Relaxed structures from a DFT study of Sn on Ga's site near the interface of amorphous HfO2 on amorphous InGa3Zn2O8

They can include metastable forms and reference structures, such as a clean host or a free molecule. Learned potentials proposed many of the starting structures, and made any amorphous part.

A periodic cell (Ga29Hf40In10O160SnZn20, charge +1), relaxed in r2SCAN:
260
Lattice="11 0 0 0 11 0 0 0 25.96" pbc="T T T"
Ga 0.899 4.874 0.175
O 0.605 1.349 0.384
O 4.569 10.956 0.62
O 4.571 5.66 0.715
O 0.673 7.925 0.672
Zn 4.742 1.907 0.923
O 3.696 8.314 0.92
O 10.256 5.854 0.983
Sn 1.983 9.384 0.965
In 9.676 2.466 1.055
O 7.48 10.01 1.369
Zn 7.192 0.922 1.675
O 1.851 5.512 1.706
O 7.202 5.842 1.708
Zn 7.091 7.884 1.776
In 9.55 9.909 1.874
O 0.615 10.427 1.994
Ga 1.312 1.344 2.138
O 3.101 2.041 2.081
Zn 5.723 4.532 2.065
Ga 4.724 9.758 2.051
O 6.176 2.57 2.166
Ga 0.504 6.773 2.231
O 9.041 7.865 2.349
O 0.528 3.054 2.401
O 9.196 0.94 2.536
Ga 8.905 5.583 2.534
In 3.548 6.714 2.469
O 8.863 3.721 2.558
Zn 2.628 3.843 2.672
O 3.034 10.245 2.784
O 1.692 8.038 2.942
O 5.266 8.091 2.944
O 5.641 0.019 3.163
O 4.254 4.862 3.379
Zn 3.949 1.016 3.572
O 10.611 5.843 3.588
Zn 7.568 2.821 3.652
Ga 1.273 9.736 3.783
Ga 0.173 4.092 3.916
O 1.165 0.77 4.077
O 10.255 9.695 4.11
O 8.149 6.074 4.275
In 9.111 7.926 4.518
In 10.053 0.866 4.551
O 1.916 4.16 4.562
Ga 6.759 10.691 4.553
O 7.193 8.933 4.747
O 3.279 6.829 4.812
Ga 5.599 7.937 4.757
O 7.998 1.032 4.997
O 10.206 3.01 5.052
O 6.56 3.57 5.059
O 3.706 1.841 5.232
Ga 3.451 5.019 5.164
Ga 7.189 5.183 5.532
O 1.659 9.336 5.561
O 5.825 6.411 5.692
O 5.894 0.218 6.072
In 1.912 1.263 6.053
Zn 5.057 2.845 6.132
Ga 2.75 7.988 6.102
O 4.565 8.683 6.276
O 9.794 7.881 6.469
O 10.84 0.355 6.572
Zn 0.034 9.337 6.69
Ga 7.46 1.111 6.846
Ga 10.431 3.406 6.834
O 4.073 4.477 6.822
O 7.922 5.195 7.247
Ga 4.73 10.344 7.156
O 1.07 2.696 7.31
O 10.521 5.154 7.307
Zn 5.668 7.187 7.419
O 3.023 10.993 7.406
O 6.301 2.349 7.578
O 9.092 2.307 7.597
Ga 9.117 6.615 7.628
O 2.027 7.452 7.702
O 8.335 10.744 7.807
Ga 9.95 0.611 8.244
O 7.413 7.647 8.196
Zn 0.913 5.901 8.293
O 5.778 10.373 8.647
In 7.686 3.621 8.681
O 0.376 9.835 8.663
Ga 4.194 4.652 8.766
O 4.539 6.647 8.866
Ga 7.454 9.402 8.868
Ga 2.19 10.331 8.92
Zn 1.753 2.663 9.032
O 3.755 2.861 9.142
Zn 5.448 1.568 9.188
O 10.2 6.906 9.218
Ga 2.851 7.39 9.445
O 5.997 4.623 9.574
O 2.365 5.467 9.587
O 3.469 9.173 9.563
O 1.934 0.78 9.971
Ga 10.716 8.695 10.027
O 9.916 1.008 10.065
O 7.178 2.044 10.078
O 8.944 9.325 10.138
In 6.309 6.629 10.21
O 8.862 4.162 10.437
O 6.43 8.806 10.487
O 1.344 7.849 10.592
Ga 9.555 5.871 10.685
Ga 4.882 9.893 10.661
O 4.829 0.717 10.774
O 1.13 3.145 10.768
Ga 8.301 0.925 11.017
Zn 0.498 0.45 11.172
In 3.301 2 11.216
O 8.141 6.851 11.184
Ga 1.844 4.813 11.412
Zn 7.219 3.465 11.549
O 3.54 4.03 11.676
O 10.979 5.327 11.684
Ga 7.953 8.796 11.697
O 5.045 6.698 11.866
O 0.086 9.607 11.857
In 10.265 3.142 12.02
O 7.686 10.672 12.211
O 4.53 9.39 12.379
O 8.338 2.101 12.502
Ga 4.72 5.072 12.527
Ga 1.142 8.046 12.493
O 10.96 1.292 12.836
O 2.11 6.326 12.813
O 2.787 0.931 12.92
O 6.239 4.149 12.96
Zn 5.685 8.07 13.189
O 1.28 3.722 13.336
O 10.589 7.414 13.395
O 7.59 8.233 13.386
Zn 10.361 10.397 13.474
Zn 3.46 10.223 13.628
O 9.701 4.207 13.798
Hf 0.25 5.526 13.867
Hf 7.41 0.804 14.085
Hf 1.549 1.939 14.105
O 2.113 8.626 14.052
O 4.296 5.245 14.372
Zn 8.921 7.444 14.534
O 5.726 2.031 14.684
Hf 3.181 6.931 14.705
O 8.916 10.671 14.741
Hf 5.748 4.023 15.027
O 4.917 7.951 14.966
O 0.527 10.798 15.05
O 8.464 2.138 15.335
O 6.117 10.619 15.263
O 1.664 5.676 15.362
O 3.028 2.447 15.486
O 3.302 10.582 15.524
O 7.335 5.072 15.581
O 10.075 5.961 15.607
O 0.394 2.194 15.767
Hf 9.137 4.09 15.797
Hf 9.934 0.849 16.109
Hf 4.595 1.001 16.093
Hf 1.569 9.472 16.148
O 7.948 7.884 16.154
Hf 6.168 8.866 16.416
O 2.701 7.679 16.598
O 10.996 8.12 16.695
O 5.409 3.941 17.008
O 10.963 4.132 17.046
Hf 1.832 3.005 17.143
Hf 0.692 6.22 17.073
O 5.478 7.183 17.541
O 10.121 10.39 17.508
O 5.938 1.206 17.597
O 8.446 4.269 17.706
Hf 9.139 8.502 17.727
Hf 6.86 5.633 17.782
O 9.513 1.83 17.893
O 3.489 1.88 17.88
O 4.943 9.706 17.932
O 7.493 9.708 17.886
O 2.137 10.121 17.89
O 2.192 4.832 18.016
Hf 3.694 8.075 18.423
O 1.038 1.824 18.577
O 8.254 6.848 18.663
Hf 5.275 2.854 18.78
Hf 10.065 3.643 18.885
O 10.771 5.763 18.905
O 1.661 7.514 18.975
Hf 6.388 10.938 19.19
Hf 10.05 0.414 19.265
Hf 2.655 0.521 19.309
O 6.064 4.782 19.395
O 10.148 8.446 19.532
O 3.843 6.471 19.686
O 6.912 2.099 19.769
Hf 1.788 5.622 19.921
O 4.617 0.937 19.985
O 3.235 9.413 20.086
O 8.33 10.807 20.111
O 8.852 4.528 20.231
O 0.767 10.799 20.179
O 4.17 3.45 20.404
O 0.719 3.912 20.352
Hf 9.48 6.499 20.418
O 9.834 2.085 20.481
Hf 0.985 8.777 20.49
O 6.117 9.732 20.92
O 2.351 1.616 21.142
Hf 4.757 5.318 21.161
Hf 7.649 3.232 21.253
O 0.424 6.817 21.266
O 8.045 7.672 21.283
Hf 0.549 2.301 21.537
O 2.66 5.602 21.754
Hf 4.357 9.033 21.848
Hf 8.059 9.611 21.778
O 6.663 4.881 21.945
O 10.207 9.514 21.899
Hf 4.219 2.005 21.959
O 5.304 7.165 22.037
O 2.282 8.462 22.174
O 9.175 5.699 22.425
O 6.243 2.133 22.466
O 4.198 10.953 22.495
O 4.255 3.958 22.869
Hf 7.279 6.629 22.907
O 8.709 2.829 22.951
Hf 1.639 6.777 23.07
O 0.473 3.455 23.155
O 0.462 0.887 23.271
O 7.261 8.65 23.5
O 8.611 10.78 23.479
Hf 10.553 10.169 23.705
Hf 9.654 4.407 23.901
O 0.259 8.242 23.926
O 3.194 1.725 24.038
O 4.345 8.924 24.012
Hf 7.154 2.153 24.35
O 5.847 5.873 24.435
O 3.138 6.337 24.389
O 0.335 5.81 24.518
Hf 4.006 10.877 24.537
O 6.113 0.295 24.563
Hf 1.286 2.183 24.674
O 8.54 6.414 24.695
Hf 4.162 4.428 24.76
O 8.088 3.833 25.147
Hf 7.459 9.924 25.143
O 2.125 10.322 25.202
Hf 4.712 7.393 25.262
O 5.462 2.96 25.364
Hf 10.179 7.38 25.377
O 10.702 3.525 25.546
O 2.349 3.823 25.491
O 9.521 9.389 25.553
Zn 7.218 5.409 25.808
O 8.215 1.208 25.877
O 6.397 8.268 25.939

A periodic cell (Ga29Hf40In10O160SnZn20, net moment 1 μB), relaxed in r2SCAN:
260
Lattice="11 0 0 0 11 0 0 0 25.96" pbc="T T T"
Ga 0.885 4.836 0.187
O 0.707 1.326 0.397
Sn 1.953 9.5 0.558
O 4.55 5.679 0.69
O 3.98 10.851 0.664
O 0.606 8.041 0.752
O 10.297 5.847 0.95
O 3.543 8.316 0.916
Zn 4.707 1.87 0.987
In 9.736 2.445 1.097
O 7.646 9.974 1.323
Zn 7.282 0.882 1.692
O 1.85 5.498 1.677
O 7.192 5.861 1.708
Zn 7.083 7.941 1.799
In 9.716 9.833 1.87
O 0.937 10.406 1.999
O 6.206 2.58 2.108
Zn 5.728 4.545 2.062
Ga 1.379 1.349 2.193
O 3.155 2.026 2.196
Ga 4.547 9.731 2.151
Ga 0.518 6.771 2.254
O 9.05 7.801 2.33
O 0.568 3.064 2.394
O 9.322 0.878 2.481
O 8.859 3.718 2.534
Ga 8.897 5.596 2.545
In 3.492 6.724 2.482
Zn 2.655 3.848 2.716
O 5.251 8.053 2.88
O 5.73 0.044 2.965
O 1.712 7.891 3.097
O 4.271 4.888 3.378
O 3.291 10.147 3.443
Zn 7.545 2.831 3.63
O 10.596 5.809 3.559
Zn 4.016 0.98 3.735
Ga 1.453 9.654 3.793
Ga 0.184 4.091 3.922
O 10.312 9.652 4.014
O 1.174 0.778 4.093
O 8.169 6.056 4.285
In 10.079 0.816 4.542
In 9.074 7.945 4.511
Ga 6.742 10.654 4.455
O 1.922 4.274 4.563
Ga 5.472 7.878 4.739
O 7.114 8.89 4.679
O 8.001 0.992 4.925
O 3.448 6.886 4.866
O 10.227 2.992 5.043
O 6.584 3.56 5.077
Ga 3.495 5.043 5.185
O 3.68 1.978 5.273
Ga 7.217 5.178 5.548
O 1.613 9.292 5.625
O 5.881 6.413 5.726
O 5.858 0.225 5.966
In 1.907 1.265 6.06
Ga 2.76 7.999 6.148
Zn 5.069 2.894 6.177
O 4.576 8.672 6.348
O 9.734 7.906 6.475
O 10.826 0.342 6.577
Zn 0.007 9.325 6.722
Ga 7.443 1.09 6.771
Ga 10.434 3.414 6.822
O 4.084 4.518 6.863
Ga 4.741 10.364 7.121
O 1.063 2.701 7.324
O 7.932 5.184 7.272
O 10.531 5.168 7.289
O 3.036 0.01 7.408
Zn 5.66 7.207 7.431
O 6.31 2.314 7.573
O 9.091 2.317 7.579
Ga 9.119 6.611 7.632
O 2.043 7.418 7.734
O 8.321 10.749 7.782
Ga 9.925 0.64 8.229
O 7.405 7.637 8.244
Zn 0.931 5.873 8.292
O 5.787 10.402 8.616
In 7.689 3.6 8.676
O 0.394 9.823 8.679
Ga 4.207 4.65 8.8
O 4.551 6.638 8.903
Ga 7.451 9.415 8.863
Ga 2.202 10.33 8.914
Zn 1.761 2.654 9.038
Zn 5.463 1.514 9.179
O 3.77 2.85 9.16
O 10.206 6.904 9.224
Ga 2.858 7.381 9.47
O 6.015 4.604 9.623
O 2.369 5.455 9.616
O 3.473 9.17 9.582
O 1.953 0.772 9.986
Ga 10.719 8.69 10.026
O 9.91 1.017 10.064
O 7.178 2.032 10.079
O 8.945 9.335 10.141
In 6.335 6.636 10.199
O 8.868 4.157 10.45
O 6.429 8.829 10.496
O 1.346 7.845 10.614
Ga 9.559 5.871 10.684
Ga 4.869 9.881 10.687
O 4.858 0.702 10.803
O 1.125 3.136 10.778
Ga 8.298 0.918 11.02
Zn 0.493 0.453 11.161
In 3.325 1.991 11.211
O 8.155 6.857 11.206
Ga 1.843 4.799 11.42
Zn 7.193 3.466 11.524
O 3.543 4.022 11.697
O 10.981 5.33 11.695
Ga 7.957 8.798 11.699
O 5.074 6.696 11.87
O 0.086 9.615 11.869
In 10.25 3.14 12.003
O 7.698 10.672 12.229
O 4.51 9.369 12.401
O 8.321 2.102 12.507
Ga 4.732 5.072 12.519
Ga 1.141 8.055 12.501
O 10.966 1.302 12.84
O 2.114 6.336 12.83
O 2.805 0.945 12.935
O 6.242 4.139 12.969
Zn 5.69 8.061 13.196
O 1.296 3.74 13.34
O 10.592 7.42 13.412
O 7.591 8.245 13.397
Zn 10.352 10.408 13.471
Zn 3.455 10.231 13.638
O 9.712 4.196 13.806
Hf 0.248 5.529 13.865
Hf 7.412 0.813 14.081
Hf 1.555 1.959 14.094
O 2.107 8.631 14.071
O 4.296 5.247 14.37
Zn 8.923 7.456 14.536
O 5.724 2.029 14.69
Hf 3.176 6.926 14.703
O 8.909 10.676 14.748
Hf 5.74 4.022 15.022
O 4.914 7.949 14.975
O 0.51 10.781 15.06
O 8.468 2.142 15.339
O 6.111 10.621 15.268
O 1.659 5.674 15.364
O 3.034 2.456 15.493
O 3.295 10.589 15.535
O 7.326 5.076 15.579
O 10.069 5.963 15.611
O 0.41 2.18 15.768
Hf 9.127 4.097 15.793
Hf 9.936 0.849 16.109
Hf 4.598 1 16.1
Hf 1.566 9.465 16.143
O 7.942 7.878 16.162
Hf 6.165 8.87 16.412
O 2.693 7.672 16.6
O 10.988 8.12 16.701
O 5.409 3.942 17.01
O 10.956 4.123 17.043
Hf 1.83 2.997 17.143
Hf 0.683 6.219 17.068
O 5.469 7.193 17.546
O 10.11 10.39 17.514
O 5.949 1.212 17.602
O 8.434 4.275 17.707
Hf 9.133 8.5 17.734
Hf 6.848 5.641 17.778
O 9.511 1.833 17.892
O 3.492 1.879 17.884
O 4.941 9.719 17.925
O 7.49 9.707 17.892
O 2.147 10.098 17.895
O 2.186 4.833 18.009
Hf 3.683 8.09 18.419
O 1.041 1.798 18.57
O 8.236 6.851 18.674
Hf 5.281 2.853 18.777
Hf 10.049 3.648 18.881
O 10.75 5.769 18.893
O 1.651 7.517 18.976
Hf 6.392 10.935 19.198
Hf 10.054 0.419 19.264
Hf 2.659 0.509 19.308
O 6.051 4.792 19.391
O 10.134 8.438 19.538
O 3.837 6.485 19.684
O 6.908 2.105 19.791
Hf 1.782 5.625 19.908
O 4.621 0.942 19.98
O 3.248 9.42 20.089
O 8.338 10.809 20.121
O 8.843 4.524 20.243
O 0.766 10.788 20.176
O 0.715 3.915 20.315
O 4.168 3.453 20.398
Hf 9.465 6.495 20.423
O 9.834 2.093 20.473
Hf 0.969 8.768 20.494
O 6.123 9.72 20.911
O 2.353 1.607 21.137
Hf 4.755 5.322 21.152
Hf 7.648 3.228 21.279
O 0.41 6.794 21.258
O 8.051 7.674 21.305
Hf 0.549 2.313 21.524
O 2.658 5.575 21.734
Hf 4.355 9.011 21.841
Hf 8.07 9.616 21.793
Hf 4.221 2.028 21.945
O 6.658 4.883 21.947
O 10.233 9.484 21.912
O 5.296 7.165 22.028
O 2.285 8.423 22.142
O 9.157 5.695 22.447
O 6.24 2.106 22.508
O 4.251 10.952 22.468
O 4.272 3.97 22.869
Hf 7.262 6.643 22.925
O 8.711 2.81 22.957
O 0.481 3.492 23.125
Hf 1.633 6.742 23.06
O 0.365 0.958 23.216
O 7.196 8.677 23.493
O 8.617 10.76 23.483
Hf 10.625 10.156 23.707
Hf 9.661 4.388 23.882
O 0.306 8.202 23.936
O 3.175 1.732 23.965
O 4.256 8.928 24.025
Hf 7.13 2.19 24.404
O 5.833 5.912 24.435
O 3.125 6.338 24.377
O 0.327 5.785 24.514
Hf 3.991 10.904 24.459
Hf 1.274 2.159 24.649
O 8.51 6.516 24.709
O 6.024 0.288 24.775
Hf 4.149 4.441 24.77
O 1.867 10.366 24.765
O 8.029 3.904 25.076
Hf 7.501 9.926 25.155
Hf 4.688 7.402 25.3
O 5.405 2.941 25.387
Hf 10.199 7.358 25.384
O 10.685 3.478 25.528
O 2.335 3.803 25.458
O 9.588 9.402 25.504
Zn 7.216 5.472 25.816
O 8.232 1.25 25.859
O 6.33 8.338 25.953

A periodic cell (Ga29Hf40In10O160SnZn20, net moment 1 μB), relaxed in r2SCAN:
260
Lattice="11 0 0 0 11 0 0 0 25.96" pbc="T T T"
Ga 0.878 4.818 0.156
Sn 1.687 9.315 0.287
O 0.599 1.358 0.414
O 4.322 10.95 0.641
O 4.516 5.726 0.682
O 3.39 8.38 0.801
O 10.278 5.829 0.904
Zn 4.814 1.866 1.017
In 9.772 2.452 1.1
O 0.177 8.191 1.071
O 7.708 9.965 1.259
O 1.816 5.545 1.611
Zn 7.337 0.857 1.699
O 7.151 5.806 1.691
Zn 7.012 7.93 1.772
In 9.727 9.751 1.893
O 1.122 10.388 1.914
Ga 1.42 1.299 2.147
O 6.266 2.599 2.13
Zn 5.714 4.524 2.086
Ga 4.532 9.79 2.099
O 3.182 2.016 2.167
Ga 0.515 6.75 2.318
O 0.627 3.062 2.387
In 3.491 6.727 2.415
O 8.874 7.724 2.396
O 9.347 0.843 2.468
O 8.922 3.728 2.563
Ga 8.839 5.62 2.58
Zn 2.63 3.823 2.72
O 5.204 8.073 2.816
O 5.79 0.058 2.969
O 1.772 7.851 3.092
O 4.237 4.889 3.355
O 3.382 10.149 3.495
Zn 7.59 2.832 3.649
O 10.567 5.799 3.559
Zn 4.065 1.005 3.725
Ga 1.546 9.645 3.715
Ga 0.147 4.067 3.899
O 10.296 9.595 3.976
O 1.175 0.732 4.051
O 8.169 5.998 4.342
In 10.084 0.763 4.514
O 1.888 4.325 4.546
In 8.987 7.937 4.541
Ga 6.728 10.648 4.482
Ga 5.386 7.864 4.711
O 7.037 8.872 4.702
O 8.014 0.966 4.937
O 3.474 6.903 4.869
O 10.237 2.949 5.034
O 6.574 3.528 5.083
O 3.65 2 5.249
Ga 3.476 5.049 5.172
Ga 7.172 5.151 5.581
O 1.607 9.286 5.573
O 5.869 6.419 5.717
O 5.844 0.253 5.979
In 1.892 1.233 6.027
Ga 2.749 8.009 6.144
Zn 5.048 2.873 6.185
O 4.556 8.68 6.362
O 9.713 7.899 6.48
O 10.816 0.314 6.553
Zn 0.011 9.303 6.684
Ga 7.453 1.106 6.775
Ga 10.431 3.388 6.81
O 4.072 4.516 6.85
Ga 4.733 10.37 7.124
O 1.053 2.662 7.314
O 10.512 5.143 7.291
O 7.904 5.178 7.298
O 3.021 0.005 7.398
Zn 5.649 7.224 7.418
O 6.304 2.317 7.583
O 9.082 2.298 7.576
Ga 9.104 6.597 7.633
O 2.019 7.421 7.723
O 8.309 10.742 7.787
Ga 9.929 0.609 8.22
Zn 0.917 5.863 8.279
O 7.391 7.635 8.25
O 5.771 10.397 8.626
In 7.687 3.591 8.688
O 0.377 9.823 8.665
Ga 4.205 4.649 8.789
O 4.541 6.635 8.892
Ga 7.44 9.413 8.865
Ga 2.188 10.329 8.907
Zn 1.756 2.648 9.027
Zn 5.459 1.51 9.182
O 3.761 2.851 9.156
O 10.195 6.893 9.22
Ga 2.845 7.378 9.458
O 6.006 4.6 9.632
O 2.356 5.455 9.608
O 3.457 9.167 9.58
O 1.946 0.767 9.986
Ga 10.71 8.683 10.015
O 9.906 1.008 10.058
O 7.171 2.028 10.088
O 8.939 9.329 10.145
In 6.327 6.635 10.189
O 8.866 4.151 10.461
O 6.419 8.827 10.502
O 1.332 7.84 10.61
Ga 9.553 5.868 10.686
Ga 4.856 9.878 10.684
O 4.847 0.7 10.806
O 1.124 3.135 10.774
Ga 8.297 0.911 11.017
Zn 0.484 0.45 11.158
In 3.316 1.993 11.206
O 8.147 6.852 11.209
Ga 1.839 4.802 11.412
Zn 7.189 3.461 11.53
O 3.538 4.024 11.697
O 10.976 5.328 11.701
Ga 7.949 8.792 11.701
O 5.074 6.693 11.87
O 0.086 9.613 11.872
In 10.248 3.139 12.005
O 7.689 10.669 12.228
O 4.492 9.364 12.4
O 8.324 2.096 12.508
Ga 4.733 5.069 12.518
Ga 1.135 8.054 12.5
O 10.972 1.302 12.845
O 2.11 6.341 12.832
O 2.815 0.953 12.945
O 6.244 4.139 12.978
Zn 5.681 8.062 13.191
O 1.3 3.745 13.341
O 10.588 7.419 13.421
O 7.582 8.244 13.403
Zn 10.355 10.404 13.47
Zn 3.442 10.229 13.642
O 9.717 4.188 13.82
Hf 0.248 5.528 13.87
Hf 7.409 0.812 14.073
Hf 1.559 1.967 14.092
O 2.099 8.628 14.081
O 4.299 5.247 14.373
Zn 8.92 7.457 14.536
O 5.723 2.03 14.694
Hf 3.176 6.926 14.704
O 8.904 10.673 14.739
Hf 5.742 4.023 15.028
O 4.916 7.948 14.98
O 0.507 10.769 15.065
O 8.466 2.14 15.334
O 6.106 10.618 15.265
O 1.663 5.675 15.367
O 3.035 2.457 15.503
O 3.286 10.584 15.546
O 7.334 5.066 15.598
O 10.075 5.954 15.623
O 0.415 2.177 15.771
Hf 9.136 4.085 15.805
Hf 9.936 0.844 16.095
Hf 4.599 0.992 16.097
O 7.951 7.876 16.17
Hf 1.564 9.46 16.154
Hf 6.169 8.868 16.41
O 2.7 7.669 16.61
O 10.991 8.11 16.724
O 5.408 3.954 17.021
O 10.967 4.118 17.056
Hf 0.689 6.207 17.074
Hf 1.833 2.981 17.152
O 10.113 10.387 17.502
O 5.954 1.216 17.591
O 5.484 7.196 17.556
O 8.447 4.281 17.73
Hf 9.137 8.495 17.744
Hf 6.861 5.639 17.787
O 9.527 1.848 17.868
O 3.494 1.864 17.889
O 4.943 9.723 17.921
O 7.498 9.711 17.891
O 2.134 10.076 17.922
O 2.194 4.82 18.012
Hf 3.695 8.086 18.424
O 1.048 1.762 18.584
O 8.253 6.849 18.687
Hf 5.282 2.851 18.774
Hf 10.061 3.662 18.894
O 10.768 5.772 18.915
O 1.666 7.51 18.997
Hf 10.081 0.437 19.236
Hf 6.415 10.948 19.188
Hf 2.683 0.493 19.317
O 6.095 4.767 19.409
O 10.134 8.448 19.567
O 3.853 6.463 19.666
O 6.929 2.097 19.765
Hf 1.803 5.616 19.913
O 4.644 0.944 19.969
O 3.264 9.422 20.106
O 8.384 10.799 20.126
O 0.742 10.788 20.237
O 0.75 3.901 20.317
O 8.886 4.546 20.289
O 9.853 2.103 20.44
O 4.169 3.466 20.394
Hf 9.478 6.513 20.457
Hf 0.976 8.763 20.502
O 6.136 9.731 20.893
O 2.388 1.577 21.135
Hf 7.631 3.245 21.249
Hf 4.777 5.334 21.157
O 0.428 6.781 21.286
O 8.025 7.661 21.302
Hf 0.581 2.274 21.493
O 2.683 5.614 21.748
Hf 8.052 9.599 21.774
O 6.676 4.915 21.949
Hf 4.369 9.056 21.866
Hf 4.243 2.047 21.956
O 5.269 7.186 22.04
O 10.305 9.251 22.053
O 2.264 8.465 22.161
O 6.257 2.159 22.482
O 9.156 5.758 22.526
O 4.309 10.986 22.484
O 8.752 2.776 22.878
O 4.298 4.008 22.858
Hf 7.24 6.663 22.957
O 0.572 3.448 23.1
Hf 1.688 6.77 23.064
O 0.339 0.956 23.199
O 7.095 8.729 23.435
O 8.654 10.758 23.413
Hf 10.622 10.173 23.711
Hf 9.748 4.306 23.777
O 3.272 1.804 23.952
O 4.186 8.975 24.04
Hf 7.169 2.228 24.382
O 0.278 5.854 24.429
O 5.818 5.929 24.443
O 3.126 6.307 24.372
O 0.745 8.393 24.457
Hf 4.081 10.963 24.509
O 6.143 0.335 24.666
Hf 1.332 2.072 24.663
Hf 4.157 4.423 24.767
O 8.402 6.77 24.776
O 8.074 4.001 24.939
O 1.984 10.721 24.879
Hf 7.51 9.904 25.115
Hf 4.651 7.423 25.291
O 5.475 2.986 25.394
Hf 10.166 7.306 25.427
O 9.567 9.385 25.383
O 10.702 3.489 25.475
O 2.331 3.785 25.45
Zn 7.238 5.482 25.795
O 8.264 1.349 25.863
O 6.253 8.398 25.951
